alpha-TeO2, substitutional vanadium on the Te site | DD-RSH-CAM (remark: less sure for a partly filled d or f shell; the host's gap may be too wide; this method missed its lab check) | E(0/+) - E_VBM: 1.63 eV | E_CBM - E(0/+): 3.34 eV | E(−/0) - E_VBM: 2.09 eV | E_CBM - E(−/0): 2.88 eV | E(3−/−) - E_VBM: 3.53 eV | E_CBM - E(3−/−): 1.44 eV
zinc-blende GaAs [F-43m, no. 216], As_{i} defect, total magnetic moment 0 μB for q = +1 and 1 μB for q = 0, metastable configuration at q = 0 | DD-r²SCAN | E(0/+) - E_VBM: 0.99 eV | E_CBM - E(0/+): 0.36 eV
YAG (Y3Al5O12) [Ia-3d], Cr on Al's site, on the 16a site with 6 O neighbours at a mean 1.92 Å | HSE06 (remark: less sure for a partly filled d or f shell; the carriers may be the host's own; a charge may not be stable; the host's gap may be too narrow; this method missed its lab check) | E(−/0) - E_VBM: 5.75 eV | E_CBM - E(−/0): 0.53 eV
ferroelectric orthorhombic HfO2, C_{O} defect, 4-fold Hf-coordinated O site, mean distance 2.18 Å, total magnetic moment 1 μB for q = +5 and 0 μB for q = +4 | HSE06 (remark: it has rearranged away from the named sites; one charge is never the lowest (negative U); an unsure charge correction; a lower structure may be missing) | E(4+/5+) - E_VBM: 1.63 eV | E_CBM - E(4+/5+): 4.46 eV
zircon-type ZrSiO4, P_{O} defect | r²SCAN with HSE06 band edges (remark: the host's gap may be too narrow; this method missed its lab check) | E(0/+) - E_VBM: 3.33 eV | E_CBM - E(0/+): 3.12 eV | E(−/0) - E_VBM: 3.91 eV | E_CBM - E(−/0): 2.54 eV
bixbyite La2O3, As_{La} defect, Wyckoff 8a site, 6-fold coordinated by O, mean neighbour distance 2.45 Å | DD-RSH-CAM (remark: r2SCAN misplaces the host's 4f levels; the host's gap may be too wide) | E(0/2+) - E_VBM: 3.14 eV | E_CBM - E(0/2+): 3.08 eV
Al4Sb3As [P-43m, no. 215], N_{i} defect, alloy with ordered site occupancies | r²SCAN+rVV10 with HSE06 band edges (remark: a lower state may be missing; spin-orbit coupling matters here, and is left out) | E(0/+) - E_VBM: 0.29 eV | E_CBM - E(0/+): 1.13 eV | E(−/0) - E_VBM: 0.98 eV | E_CBM - E(−/0): 0.45 eV | E(3−/−) - E_VBM: 1.06 eV | E_CBM - E(3−/−): 0.36 eV
m-ZrO2, N_{O} defect, oxygen site having 3 zirconium neighbours, mean distance 2.09 Å, excess of spin-up over spin-down worth 1 μB at charge +4 and 0 μB at charge +3, charge +3 relaxed to a metastable form | DD-r²SCAN (remark: it has rearranged away from the named sites; one charge is never the lowest (negative U)) | E(3+/4+) - E_VBM: 2.22 eV | E_CBM - E(3+/4+): 3.79 eV
corundum (Al2O3), Ta_{i} defect, total magnetic moment 1 μB for q = 0 and 2 μB for q = -1, metastable configuration at q = 0 | DD-r²SCAN (remark: one charge is never the lowest (negative U); the spin is unsure) | E(−/0) - E_VBM: 8.38 eV | E_CBM - E(−/0): 1.77 eV
Ga7AlAs8 [F-43m, no. 216], Hf_{Ga} defect, ordered alloy, 24g Wyckoff site, 4-fold As coordination, average bond length 2.46 Å | HSE06 (remark: spin-orbit coupling matters here, and is left out; less sure for a partly filled d or f shell; this method missed its lab check) | E(0/+) - E_VBM: 1.32 eV | E_CBM - E(0/+): 0.17 eV
c-BAs, Mn_{B} defect, overall spin moment 3 μB when the defect charge is +1, 4 μB when it is 0 | r²SCAN (remark: may be a broken-symmetry spin state; this method missed its lab check) | E(0/+) - E_VBM: 0.04 eV | E_CBM - E(0/+): 1.34 eV
rhombohedral Bi2Se3 [R-3m], interstitial N | HSE06 (remark: a lower state may be missing; spin-orbit coupling matters here, and is left out; a charge may not be stable; this method missed its lab check) | E(2+/3+) - E_VBM: 0.11 eV | E_CBM - E(2+/3+): 0.72 eV